First-principles data

- zinc-blende InP (F-43m), Mg on In's site next to a vacancy of P, charge 0, atom: P with 1 Mg at 2.45 Å and 3 In at 2.54 to 2.55 Å, 2.5 Å from the defect: r²SCAN (remark: the vacancy's electrons may be shared out unevenly) Bader charge of P (ground state) -1.11 e, change in the Bader charge of P (from the perfect crystal) -0.29 e